Simulation summary

Q: What does r2SCAN give for near-interfacial V_O defect with one S atom added, a-Al2O3 on a-InGaZnO4 (0.7 Å into the amorphous InGaZnO4 from interface 2) (remark: one site in one model; a lower structure may be missing; includes a wider rearrangement of the stack; an unsure charge correction; not checked against measurements)?
A: The energy required to remove the S atom to a free atom, with the Fermi level at the VBM of amorphous InGaZnO4 is 4.85 eV and the binding energy with respect to atomic S (positive = exothermic binding) at EF = EV + Eg/2 of amorphous InGaZnO4 is 3.34 eV.